First-principles data

GaIn2Ca3 [Cmmm] / HSE06 / calculated electronic band gap 0.00 eV